C on Si's site near the interface of nitrided SiO2 on 4H-SiC(11-20) (0.9 Å into the 4H-SiC from interface 2, at a site bonded to 1 C + 2 N + 1 O) was studied in HISS (remark: one site in one model; one charge is only metastable; the same calculation in HSE06 missed its lab check), where its transition level above valence band of 4H-SiC (0/-1) equals 3.90 eV and its transition level above valence band of 4H-SiC (-1/-2) equals 4.35 eV.